Relaxed structures from a DFT study of these cases:
- an Al dangling bond (backed by three N) with added F near the interface of Si3N4 on the polar faces of Al0.25Ga0.75N
- an Al dangling bond (backed by three N) near the interface of Si3N4 on the polar faces of Al0.25Ga0.75N

They can include metastable forms and reference structures, such as a clean host or a free molecule. Learned potentials proposed many of the starting structures, and made any amorphous part.

A periodic cell (Al20FGa55H21N146Si50, charge +3), relaxed in r2SCAN:
293
Lattice="11.4786 0 0 -0.4415 11.4701 0 -0.3003 -0.2072 23.7841" pbc="T T T"
H 7.241 10.339 0.008
N 10.185 1.215 0.471
N 0.016 6.645 0.525
N 9.174 4.41 0.668
N 6.093 5.022 0.729
N 6.985 1.986 0.771
N 3.838 2.72 0.807
N 0.732 3.532 0.822
N 5.224 8.076 0.849
N 2.102 8.926 0.818
N 10.542 9.703 0.796
N 4.294 11.088 0.767
N 1.626 0.452 0.937
N 8.259 7.375 0.891
N 7.451 10.436 0.992
Ga 8.737 2.499 1.226
Ga 10.08 7.89 1.288
Al 9.226 10.989 1.296
Ga 6.526 0.289 1.414
Ga 3.36 0.892 1.425
Al 0.373 1.692 1.352
Ga 5.694 3.191 1.384
Ga 2.528 3.978 1.432
Ga 10.935 4.886 1.385
Ga 7.843 5.571 1.43
N 3.07 5.832 1.422
Al 4.869 6.312 1.384
Ga 1.693 7.125 1.356
Al 0.806 10.226 1.391
Ga 6.968 8.657 1.528
Ga 3.884 9.348 1.477
N 8.786 2.517 3.241
N 9.203 10.963 3.217
N 0.341 1.798 3.27
N 10.979 4.867 3.302
Al 3.282 5.645 3.336
N 5.008 6.318 3.307
N 9.976 7.91 3.252
N 0.811 10.164 3.3
N 6.515 0.21 3.362
N 3.492 0.922 3.376
N 5.672 3.314 3.353
N 2.61 3.922 3.393
N 7.871 5.538 3.357
N 1.383 7.372 3.366
N 6.894 8.642 3.438
N 3.857 9.299 3.404
Ga 1.663 0.506 3.922
Ga 10.088 1.252 3.936
Ga 7.007 2.004 3.93
Ga 9.216 4.265 3.945
Ga 10.509 9.685 3.921
Ga 3.947 2.683 4.001
Ga 0.814 3.545 3.977
Al 6.167 5.024 3.97
Ga -0.307 6.641 4.025
Ga 8.249 7.366 3.967
Al 5.186 8.067 4.005
Al 2.096 9.037 4.042
Ga 7.443 10.447 3.958
Ga 4.352 11.128 4.028
N 2.201 6.736 4.315
N 1.688 0.49 5.897
N 10.091 1.231 5.889
N 6.991 1.953 5.902
N 3.925 2.717 5.942
N 0.787 3.564 5.93
N 9.27 4.285 5.896
N 6.132 5.018 5.86
N -0.105 6.567 5.937
N 8.307 7.363 5.906
N 5.16 8.107 5.89
N 2.144 8.944 5.914
N 10.522 9.663 5.873
N 7.415 10.458 5.912
N 4.38 11.112 5.98
F 3.122 5.707 6.279
Al 1.684 7.134 6.291
Al 6.55 0.211 6.543
Ga 8.761 2.493 6.528
Al 10.977 4.807 6.548
Ga 7.925 5.547 6.51
Ga 6.982 8.668 6.516
Ga 9.199 10.923 6.55
Ga 3.464 0.911 6.587
Ga 0.354 1.724 6.58
Ga 5.692 3.237 6.572
Ga 5.046 6.365 6.639
Ga 10.076 7.905 6.557
Al 3.883 9.371 6.552
Ga 0.794 10.186 6.583
Ga 2.528 3.768 6.66
N 1.742 7.075 8.259
N 6.536 0.209 8.442
N 11.001 4.78 8.429
N 7.835 5.544 8.437
N 3.929 9.318 8.425
N 3.427 0.988 8.54
N 0.418 1.696 8.54
N 8.762 2.497 8.463
N 5.637 3.274 8.515
N 2.615 3.966 8.541
N 4.861 6.308 8.521
N 10.104 7.912 8.481
N 6.945 8.621 8.45
N 0.84 10.191 8.537
N 9.211 10.913 8.495
Ga 9.208 4.303 9.049
Ga -0.016 6.606 9
Ga 8.318 7.354 9.032
Ga 10.086 1.227 9.131
Ga 6.994 1.982 9.116
Al 6.134 5.006 9.1
Ga 3.011 5.817 9.069
Al 5.232 8.103 9.071
Ga 2.147 8.831 9.085
Ga 7.432 10.406 9.099
Ga 4.315 11.122 9.092
Al 1.719 0.446 9.196
Al 3.922 2.725 9.158
Ga 0.822 3.501 9.185
Ga 10.553 9.693 9.209
N -0.003 6.637 10.928
N 8.346 7.372 10.933
N 5.218 8.08 10.939
N 3.917 2.747 11.042
N 9.2 4.307 10.964
N 6.14 4.986 10.976
N 2.972 5.83 11.023
N 4.266 11.039 11.023
N 1.691 0.448 11.113
N 10.075 1.288 11.068
N 7.048 1.969 11.079
N 2.182 8.788 11.06
N 7.438 10.403 11.052
N 0.822 3.486 11.164
N 10.559 9.748 11.214
Ga 10.97 4.871 11.535
Ga 6.472 0.154 11.601
Al 8.795 2.572 11.597
Ga 7.872 5.615 11.602
Ga 4.79 6.264 11.562
Ga 10.107 7.892 11.599
Ga 6.994 8.593 11.578
Al 3.925 9.257 11.614
Ga 3.478 0.947 11.746
Al 0.353 1.693 11.686
Ga 5.687 3.213 11.661
Al 1.675 7.061 11.67
Ga 2.615 4.047 11.781
Ga 9.136 11.018 11.777
Ga 0.944 10.101 11.863
H 3.716 1.106 13.318
H 0.223 1.497 13.261
N 6.11 -0.001 13.43
N 8.943 2.943 13.399
N 10.792 5.201 13.456
N 8.073 5.769 13.514
N 5.008 6.106 13.463
N 1.407 7.13 13.548
N 9.998 7.808 13.493
N 6.984 8.282 13.46
N 4.059 8.687 13.56
N 2.982 4.269 13.679
N 9.04 -0.013 13.806
N 5.595 3.133 13.755
N 1.57 9.81 13.809
H -0.019 4.53 13.871
H 6.572 3.38 13.964
Si 9.149 4.562 13.951
Si 8.401 7.417 14.017
H 4.26 9.623 13.953
Si -0.21 6.834 14.122
Si 5.493 7.624 14.052
Si 4.598 4.649 14.236
H 0.454 2.657 14.3
Si 2.389 8.333 14.315
H 9.341 10.964 14.361
Si 5.641 1.332 14.456
Si 6.978 11.168 14.488
Si 8.855 1.713 14.573
N 0.554 3.4 15.006
Si 2.16 3.924 15.145
Si 0.897 10.594 15.103
N 7.28 1.37 15.158
N 1.538 0.799 15.368
N 10.674 10.647 15.53
N 9.207 4.322 15.618
N 3.351 2.766 15.73
N 8.474 7.859 15.718
N 4.669 0.481 15.768
N 10.108 1.838 15.775
N 5.695 7.648 15.761
N 6.591 10.168 15.791
N -0.372 6.796 15.872
Si 10.62 3.46 16.039
N 4.734 4.837 15.961
N 2.816 8.042 16.009
Si -0.093 0.805 16.134
Si 3.033 1.174 16.127
H 9.046 5.117 16.223
N 1.962 5.274 16.255
Si 7.044 8.582 16.302
N 1.288 10.017 16.742
Si 9.814 7.586 16.754
Si 4.381 7.929 16.754
Si 5.28 10.869 16.776
H 6.442 2.07 16.932
Si 4.56 3.353 16.855
Si 0.501 5.759 17.013
Si 3.456 5.403 17.063
Si -0.362 10.195 17.15
N 4.241 9.583 17.373
N -0.388 4.212 17.477
Si 2.507 9.166 17.457
N 5.702 2.355 17.583
H 6.819 6.041 17.689
N 2.595 1.355 17.777
N 10.307 8.915 17.798
N -0.129 0.313 17.862
N 9.41 6.434 17.946
N 6.859 0.115 18.031
N 4.064 6.708 17.96
N 7.087 8.763 18.013
H 1.961 0.65 18.132
N 3.499 4.006 18.056
H 8.771 2.14 18.474
N 0.614 6.748 18.451
Si 7.937 5.989 18.644
Si 7.38 10.355 18.737
Si 2.668 2.731 18.79
Si 10.076 3.885 18.913
Si 5.925 1.264 19.013
N 9.653 2.205 18.978
N 8.368 4.425 19.192
Si 10.573 6.513 19.23
N 2.115 8.851 19.19
Si 10.366 0.682 19.271
N 8.984 10.67 19.361
Si 10.117 9.298 19.498
Si 6.509 8.124 19.574
Si 4.284 6.284 19.68
N 4.984 -0.072 19.808
N 1.302 3.03 19.824
Si 1.615 7.271 19.793
N 10.941 4.98 19.945
N 3.815 2.3 19.968
N 5.435 4.904 20.013
N 2.575 5.862 20.135
N 7.505 6.859 20.102
N 4.901 7.924 20.131
N 6.401 2.473 20.225
N 9.905 7.772 20.178
N 6.646 9.753 20.176
Si 7.122 4.034 20.278
N 2.144 0.32 20.351
Si 1.719 10.065 20.431
Si 1.142 4.659 20.468
N -0.023 9.884 20.461
Si 3.777 0.739 20.635
Si 4.897 3.372 20.593
Si 4.788 9.731 20.657
Si 1.127 1.592 20.901
N 10.989 0.934 20.996
H -0.386 10.695 20.98
Si 8.693 7.376 21.321
N 0.71 7.374 21.417
H 0.177 8.246 21.376
N 3.137 9.874 21.532
Si 7.266 10.093 21.771
N 8.368 0.283 22.012
N 7.356 4.312 22.019
N 0.8 4.841 22.198
N 9.547 6.027 22.212
N 8.207 8.743 22.187
H 7.562 0.83 22.34
N 4.078 0.942 22.316
N 4.499 3.658 22.252
N 5.533 10.143 22.266
Si 9.806 1.257 22.355
N 1.666 2.296 22.391
N 10.113 3.041 22.367
H 5.474 6.142 22.381
Si -0.172 6.246 22.473
Si 8.961 4.404 22.673
Si 5.781 4.744 22.755
Si 4.05 10.828 22.797
Si 3.426 2.408 22.866
Si 0.362 3.351 22.873
H 4.977 7.985 23.617
H 1.872 8.714 23.579
H 10.185 9.478 23.555
H 7.883 7.329 23.663

A periodic cell (Al20FGa55H21N146Si50, charge +1), relaxed in r2SCAN:
293
Lattice="11.4786 0 0 -0.4415 11.4701 0 -0.3003 -0.2072 23.7841" pbc="T T T"
H 7.263 10.318 0.014
N 10.189 1.207 0.474
N 0.011 6.64 0.517
N 9.173 4.404 0.667
N 6.095 5.014 0.73
N 6.989 1.978 0.771
N 3.839 2.716 0.809
N 0.739 3.526 0.824
N 2.106 8.927 0.809
N 10.555 9.696 0.819
N 4.298 11.085 0.765
N 1.629 0.437 0.933
N 8.26 7.37 0.895
N 5.226 8.065 0.852
N 7.458 10.424 0.999
Ga 8.739 2.492 1.232
Ga 10.082 7.884 1.308
Al 9.236 10.977 1.31
Ga 6.529 0.278 1.416
Ga 3.355 0.886 1.431
Al 0.387 1.68 1.358
Ga 5.695 3.184 1.387
Ga 2.538 3.99 1.446
Ga 10.94 4.879 1.388
Ga 7.843 5.566 1.436
N 3.069 5.836 1.415
Al 4.863 6.298 1.4
Ga 1.685 7.129 1.369
Al 0.825 10.216 1.434
Ga 6.963 8.645 1.542
Ga 3.882 9.342 1.479
N 8.785 2.505 3.245
N 9.21 10.953 3.227
N 0.349 1.786 3.274
N 10.965 4.835 3.3
N 5.01 6.302 3.301
N 1.327 7.371 3.293
N 9.966 7.899 3.264
N 0.845 10.147 3.341
N 6.518 0.204 3.364
N 3.496 0.931 3.38
N 5.677 3.305 3.355
N 2.609 3.943 3.396
N 7.87 5.529 3.36
Al 3.227 5.708 3.372
N 6.884 8.631 3.45
N 3.874 9.312 3.396
Ga 1.672 0.478 3.931
Ga 10.095 1.244 3.937
Ga 7.006 1.995 3.93
Ga 9.216 4.258 3.945
Ga 10.537 9.669 3.923
Ga 3.939 2.697 3.995
Ga 0.819 3.54 3.971
Al 6.16 5.021 3.965
Ga -0.255 6.625 3.988
Ga 8.252 7.361 3.97
Al 5.156 8.05 4.007
Ga 7.443 10.435 3.959
Ga 4.343 11.119 4.023
Al 2.126 8.887 4.051
N 2.33 6.87 4.386
N 1.685 0.514 5.908
N 10.089 1.234 5.894
N 6.992 1.955 5.905
N 3.926 2.721 5.941
N 0.786 3.571 5.93
N 9.27 4.286 5.899
N 6.137 5.02 5.859
N -0.106 6.573 5.921
N 8.302 7.365 5.912
N 5.153 8.112 5.897
N 10.518 9.671 5.881
N 7.411 10.461 5.916
N 2.13 8.997 5.953
N 4.382 11.121 5.981
Al 1.694 7.161 6.237
F 3.168 5.675 6.306
Al 6.547 0.214 6.542
Ga 8.761 2.497 6.527
Al 10.982 4.823 6.537
Ga 7.925 5.55 6.507
Ga 10.084 7.904 6.542
Ga 6.974 8.668 6.512
Ga 9.197 10.923 6.548
Ga 3.463 0.917 6.583
Ga 0.353 1.739 6.579
Ga 5.691 3.241 6.567
Ga 5.042 6.366 6.634
Al 3.869 9.383 6.553
Ga 0.793 10.207 6.584
Ga 2.531 3.78 6.652
N 1.747 7.08 8.243
N 6.536 0.215 8.444
N 11.002 4.788 8.423
N 7.836 5.548 8.437
N 3.933 9.327 8.431
N 3.427 0.994 8.541
N 0.415 1.704 8.543
N 8.761 2.503 8.465
N 5.637 3.28 8.513
N 2.615 3.97 8.538
N 4.867 6.314 8.523
N 10.106 7.917 8.476
N 6.946 8.626 8.452
N 0.833 10.203 8.548
N 9.207 10.918 8.497
Ga 9.212 4.31 9.046
Ga -0.008 6.614 8.988
Ga 8.322 7.359 9.027
Ga 10.085 1.231 9.13
Ga 6.992 1.989 9.116
Al 6.135 5.013 9.099
Ga 3.011 5.825 9.06
Al 5.232 8.107 9.07
Ga 2.145 8.836 9.072
Ga 7.43 10.411 9.1
Ga 4.313 11.128 9.093
Al 1.718 0.454 9.197
Al 3.92 2.732 9.156
Ga 0.823 3.51 9.182
Ga 10.553 9.698 9.208
N -0.002 6.643 10.921
N 8.347 7.377 10.93
N 5.218 8.086 10.938
N 3.916 2.754 11.037
N 9.201 4.312 10.962
N 6.14 4.991 10.973
N 2.97 5.839 11.012
N 4.265 11.046 11.025
N 1.691 0.456 11.114
N 10.073 1.292 11.067
N 7.048 1.975 11.079
N 2.181 8.796 11.055
N 7.435 10.409 11.055
N 0.819 3.492 11.159
N 10.557 9.754 11.217
Ga 10.973 4.877 11.532
Ga 6.469 0.162 11.608
Al 8.794 2.577 11.595
Ga 7.87 5.62 11.604
Ga 4.785 6.268 11.563
Ga 10.109 7.896 11.6
Ga 6.992 8.596 11.58
Al 3.923 9.262 11.613
Ga 3.477 0.959 11.747
Al 0.352 1.7 11.682
Ga 5.683 3.22 11.668
Al 1.676 7.069 11.669
Ga 2.612 4.058 11.791
Ga 9.133 11.022 11.779
Ga 0.947 10.106 11.866
H 3.713 1.114 13.318
H 0.217 1.494 13.254
N 6.1 0.01 13.435
N 8.948 2.945 13.397
N 10.8 5.202 13.455
N 8.08 5.769 13.512
N 5.008 6.111 13.457
N 1.402 7.146 13.541
N 10.001 7.814 13.492
N 6.987 8.281 13.459
N 4.061 8.692 13.558
N 5.587 3.141 13.744
N 2.961 4.278 13.659
N 9.03 -0.007 13.81
N 1.578 9.825 13.809
H -0.008 4.534 13.87
Si 9.155 4.565 13.946
H 6.558 3.394 13.966
Si 8.404 7.416 14.013
Si 5.494 7.619 14.047
H 4.261 9.628 13.952
Si -0.205 6.84 14.117
Si 4.562 4.658 14.22
H 0.449 2.646 14.298
Si 2.388 8.338 14.316
H 9.33 10.969 14.364
Si 5.617 1.342 14.466
Si 6.966 11.181 14.494
Si 8.848 1.72 14.576
N 0.557 3.388 15.003
Si 2.178 3.897 15.121
Si 0.9 10.601 15.104
N 7.271 1.382 15.158
N 1.531 0.803 15.373
N 10.675 10.645 15.53
N 9.212 4.32 15.612
N 3.376 2.738 15.709
N 8.474 7.858 15.716
N 4.664 0.463 15.777
N 10.103 1.835 15.777
N 5.694 7.65 15.757
N 6.593 10.172 15.792
N 4.716 4.837 15.949
N -0.374 6.793 15.869
Si 10.626 3.456 16.033
N 2.811 8.042 16.005
Si -0.093 0.805 16.136
Si 3.027 1.176 16.142
H 9.054 5.113 16.22
N 1.956 5.253 16.244
Si 7.041 8.584 16.297
Si 4.375 7.926 16.748
N 1.289 10.02 16.745
Si 4.544 3.344 16.841
Si 9.814 7.584 16.75
Si 5.272 10.858 16.78
H 6.433 2.07 16.927
Si 0.507 5.75 17.004
Si 3.447 5.394 17.053
Si -0.361 10.194 17.149
Si 2.512 9.163 17.449
N 4.248 9.571 17.388
N 11.086 4.207 17.474
N 5.704 2.366 17.582
H 6.817 6.04 17.684
N 2.592 1.351 17.788
N 10.308 8.912 17.796
N -0.139 0.31 17.862
N 9.406 6.43 17.941
N 6.862 0.116 18.03
N 4.056 6.701 17.953
N 7.089 8.762 18.009
N 3.496 4.005 18.057
H 2.029 0.616 18.189
N 0.613 6.741 18.445
H 8.77 2.134 18.47
Si 7.934 5.988 18.642
Si 7.378 10.355 18.734
Si 2.666 2.733 18.787
Si 10.072 3.882 18.909
Si 5.926 1.27 19.003
N 9.648 2.201 18.981
N 8.362 4.423 19.189
Si 10.572 6.509 19.225
N 2.11 8.848 19.189
Si 10.364 0.678 19.273
N 8.982 10.666 19.364
Si 10.116 9.293 19.497
Si 6.504 8.121 19.569
Si 4.279 6.279 19.67
N 4.981 -0.066 19.803
N 1.293 3.027 19.821
Si 1.611 7.267 19.79
N 10.935 4.977 19.942
N 3.799 2.305 19.981
N 5.432 4.903 20.016
N 2.571 5.86 20.137
N 7.5 6.856 20.097
N 4.897 7.921 20.127
N 6.395 2.472 20.226
N 9.904 7.767 20.173
N 6.641 9.751 20.172
Si 7.114 4.035 20.276
N 2.142 0.315 20.361
Si 1.718 10.061 20.432
Si 1.134 4.656 20.465
N -0.025 9.883 20.46
Si 3.775 0.74 20.637
Si 4.892 3.371 20.594
Si 4.784 9.733 20.651
Si 1.127 1.592 20.9
N 10.988 0.932 20.997
H -0.386 10.695 20.976
Si 8.691 7.371 21.315
N 0.708 7.369 21.416
H 0.171 8.237 21.373
N 3.139 9.873 21.529
Si 7.263 10.088 21.768
N 8.369 0.278 22.014
N 7.355 4.307 22.018
N 0.792 4.837 22.195
N 9.54 6.022 22.204
N 8.204 8.739 22.178
H 7.565 0.823 22.349
N 4.079 0.94 22.317
N 4.499 3.656 22.255
N 5.532 10.143 22.261
Si 9.808 1.252 22.362
N 1.668 2.297 22.389
N 10.114 3.036 22.37
H 5.479 6.137 22.384
Si -0.177 6.244 22.477
Si 8.959 4.4 22.674
Si 5.782 4.739 22.759
Si 4.05 10.826 22.798
Si 3.426 2.406 22.87
Si 0.365 3.348 22.878
H 4.98 7.967 23.62
H 1.872 8.731 23.571
H 10.224 9.477 23.577
H 7.885 7.323 23.668

A periodic cell (Al20FGa55H21N146Si50, charge -1), relaxed in r2SCAN:
293
Lattice="11.4786 0 0 -0.4415 11.4701 0 -0.3003 -0.2072 23.7841" pbc="T T T"
H 7.283 10.304 0.021
N 10.195 1.199 0.471
N 0.035 6.639 0.517
N 9.153 4.403 0.659
N 6.992 1.973 0.768
N 3.849 2.699 0.811
N 0.745 3.521 0.822
N 6.08 5.024 0.765
N 2.13 8.927 0.796
N 10.562 9.686 0.819
N 4.307 11.08 0.772
N 1.637 0.427 0.928
N 3.096 5.807 0.88
N 8.3 7.369 0.915
N 5.237 8.034 0.918
N 7.468 10.416 1.006
Ga 8.737 2.498 1.245
Ga 1.802 7.071 1.335
Ga 10.139 7.86 1.335
Al 9.249 10.968 1.321
Ga 6.538 0.275 1.425
Ga 3.359 0.895 1.439
Al 0.406 1.685 1.357
Ga 5.693 3.182 1.399
Ga 2.598 4.096 1.424
Ga 10.935 4.871 1.378
Ga 7.826 5.572 1.448
Al 0.841 10.198 1.408
Al 4.737 6.261 1.467
Ga 3.897 9.33 1.496
Ga 6.98 8.625 1.551
N 9.221 10.942 3.235
N 0.353 1.751 3.268
N 8.785 2.506 3.25
N 2.648 3.967 3.321
N 10.891 4.843 3.255
N 1.742 7.215 3.276
N 10.082 7.863 3.289
N 0.854 10.104 3.32
N 6.532 0.206 3.372
N 3.499 0.93 3.383
N 5.688 3.311 3.357
N 7.799 5.556 3.368
N 4.785 6.315 3.383
N 3.907 9.331 3.419
N 6.934 8.61 3.455
Ga 1.683 0.458 3.928
Ga 10.101 1.246 3.946
Ga 7.008 2.009 3.938
Ga 9.185 4.29 3.935
Ga 10.546 9.656 3.933
Ga 3.928 2.729 3.971
Ga 0.824 3.53 3.963
Al 6.065 5.06 3.98
Al 2.949 5.801 3.975
Ga -0.029 6.625 3.982
Ga 8.326 7.346 3.982
Al 5.198 8.061 4.019
Al 2.138 8.882 3.977
Ga 7.454 10.429 3.971
Ga 4.353 11.136 4.037
F 1.316 5.343 4.674
N 1.7 0.447 5.904
N 10.093 1.226 5.901
N 6.995 1.96 5.912
N 3.907 2.748 5.928
N 9.265 4.304 5.896
N 6.135 5.043 5.87
N 8.322 7.375 5.923
N 5.204 8.144 5.902
N 2.168 8.852 5.893
N 10.529 9.674 5.889
N 7.422 10.463 5.926
N 0.768 3.465 5.98
N 3.112 5.876 5.961
N -0.094 6.635 6.006
N 4.374 11.13 5.994
Al 6.55 0.218 6.535
Ga 8.773 2.51 6.512
Ga 5.675 3.266 6.534
Ga 2.578 4.057 6.532
Al 11.003 4.812 6.513
Ga 7.896 5.561 6.497
Al 1.725 7.09 6.502
Ga 6.975 8.656 6.508
Al 3.894 9.363 6.525
Ga 0.835 10.136 6.549
Ga 9.207 10.927 6.545
Ga 3.456 0.968 6.563
Ga 0.384 1.707 6.587
Ga 4.836 6.336 6.562
Ga 10.088 7.908 6.561
N 6.541 0.22 8.444
N 11 4.795 8.427
N 7.84 5.559 8.441
N 1.731 7.103 8.401
N 3.926 9.332 8.422
N 3.426 1.004 8.535
N 8.764 2.508 8.462
N 5.638 3.289 8.501
N 2.622 4.006 8.505
N 4.859 6.326 8.524
N 10.096 7.933 8.51
N 6.948 8.635 8.46
N 0.85 10.193 8.534
N 9.213 10.923 8.504
N 0.42 1.687 8.566
Ga 9.211 4.318 9.03
Ga -0.04 6.613 9.021
Ga 8.312 7.366 9.027
Al 5.23 8.101 9.047
Ga 10.088 1.239 9.121
Ga 6.987 2.003 9.092
Al 3.906 2.759 9.108
Ga 0.847 3.517 9.128
Al 6.124 5.034 9.064
Ga 3.034 5.82 9.084
Ga 2.157 8.86 9.119
Ga 7.433 10.413 9.088
Ga 4.312 11.137 9.065
Al 1.726 0.451 9.182
Ga 10.561 9.705 9.201
N 8.342 7.384 10.939
N 5.215 8.098 10.934
N 3.91 2.766 11.013
N 9.198 4.316 10.96
N 6.137 5.001 10.959
N 2.97 5.846 11.042
N -0.015 6.647 10.954
N 4.266 11.053 11.011
N 1.699 0.457 11.117
N 10.07 1.299 11.068
N 7.044 1.982 11.07
N 0.821 3.498 11.14
N 2.183 8.811 11.092
N 7.437 10.414 11.054
N 10.562 9.763 11.226
Ga 10.972 4.871 11.524
Ga 6.471 0.168 11.589
Al 8.789 2.583 11.583
Ga 5.677 3.232 11.636
Ga 7.867 5.622 11.59
Ga 4.788 6.276 11.554
Ga 10.101 7.905 11.603
Ga 6.986 8.603 11.573
Al 3.93 9.274 11.616
Ga 3.489 0.974 11.714
Al 0.356 1.712 11.657
Al 1.672 7.073 11.675
Ga 2.606 4.063 11.778
Ga 9.134 11.03 11.764
Ga 0.947 10.119 11.876
H 0.227 1.516 13.236
H 3.784 1.143 13.303
N 6.091 -0.006 13.419
N 8.937 2.947 13.392
N 10.791 5.203 13.456
N 8.073 5.773 13.508
N 5.005 6.112 13.457
N 9.992 7.82 13.5
N 6.978 8.285 13.46
N 1.393 7.151 13.551
N 4.056 8.694 13.566
N 5.574 3.145 13.728
N 2.95 4.275 13.657
N 9.016 -0.002 13.811
N 1.575 9.831 13.824
H -0.018 4.536 13.871
Si 9.146 4.567 13.938
H 6.545 3.391 13.953
Si 8.395 7.418 14.01
Si 5.487 7.619 14.046
H 4.259 9.628 13.962
Si -0.215 6.842 14.116
Si 4.553 4.657 14.209
H 0.438 2.648 14.289
Si 2.381 8.342 14.319
Si 5.578 1.334 14.43
H 9.315 10.973 14.361
Si 6.95 11.184 14.486
Si 8.826 1.722 14.568
N 0.547 3.384 15.002
N 7.244 1.384 15.138
Si 2.168 3.896 15.116
Si 0.89 10.601 15.114
N 1.516 0.803 15.375
N 10.664 10.644 15.536
N 9.198 4.32 15.607
N 3.364 2.733 15.704
N 8.462 7.859 15.717
N 4.646 0.454 15.767
N 10.086 1.834 15.771
N 5.684 7.652 15.759
N 6.582 10.175 15.789
N 4.703 4.833 15.943
N -0.387 6.792 15.869
Si 10.612 3.454 16.026
N 2.8 8.043 16.01
Si -0.109 0.806 16.137
Si 3.015 1.173 16.141
H 9.046 5.115 16.213
N 1.944 5.251 16.243
Si 7.031 8.588 16.296
Si 4.365 7.926 16.75
Si 4.532 3.341 16.833
Si 9.803 7.584 16.751
N 1.279 10.022 16.755
Si 5.261 10.861 16.777
H 6.415 2.06 16.913
Si 0.494 5.749 17.004
Si 3.437 5.391 17.051
Si -0.371 10.198 17.157
N 4.239 9.572 17.387
N 11.07 4.205 17.466
Si 2.503 9.161 17.454
N 5.69 2.361 17.572
H 6.81 6.044 17.682
N 2.585 1.348 17.787
N 10.295 8.915 17.797
N -0.152 0.315 17.863
N 9.395 6.431 17.94
N 6.85 0.12 18.029
N 3.485 4 18.048
N 4.049 6.698 17.95
N 7.079 8.766 18.008
H 2.028 0.612 18.193
N 0.601 6.744 18.439
H 8.736 2.135 18.509
Si 7.923 5.989 18.643
Si 7.366 10.359 18.735
Si 2.662 2.729 18.788
Si 10.054 3.883 18.904
Si 5.909 1.276 19.004
N 9.636 2.203 18.977
N 8.347 4.424 19.188
Si 10.563 6.509 19.226
N 2.101 8.843 19.188
Si 10.355 0.683 19.281
N 8.972 10.669 19.361
Si 10.103 9.293 19.5
Si 6.496 8.123 19.572
Si 4.268 6.273 19.673
N 4.971 -0.068 19.798
N 1.288 3.022 19.814
Si 1.599 7.262 19.794
N 10.923 4.973 19.925
N 3.806 2.298 19.97
N 5.417 4.9 20.002
N 2.559 5.854 20.123
N 7.491 6.857 20.095
N 4.888 7.921 20.121
N 6.393 2.476 20.22
N 9.891 7.768 20.169
N 6.634 9.752 20.171
Si 7.102 4.045 20.289
N 2.135 0.314 20.356
Si 1.713 10.059 20.434
Si 1.116 4.648 20.466
N -0.034 9.884 20.453
Si 3.769 0.737 20.641
Si 4.888 3.369 20.603
Si 4.775 9.735 20.655
Si 1.121 1.592 20.905
N 10.982 0.93 20.995
H -0.392 10.701 20.967
Si 8.687 7.366 21.322
N 0.697 7.361 21.402
H 0.16 8.227 21.367
N 3.132 9.874 21.525
Si 7.254 10.091 21.773
N 8.361 0.279 22.015
N 7.334 4.321 22.023
N 0.763 4.824 22.172
N 9.536 6.02 22.201
N 8.198 8.742 22.168
N 4.073 0.936 22.314
N 4.501 3.646 22.255
N 5.524 10.145 22.255
H 7.563 0.817 22.374
Si 9.8 1.254 22.382
N 1.668 2.295 22.382
N 10.098 3.031 22.365
H 5.463 6.137 22.386
Si -0.172 6.239 22.499
Si 8.943 4.398 22.68
Si 5.753 4.749 22.8
Si 4.047 10.827 22.812
Si 3.426 2.405 22.887
Si 0.365 3.346 22.891
H 1.919 8.739 23.561
H 10.213 9.457 23.579
H 7.939 7.319 23.689
H 4.963 7.871 23.681
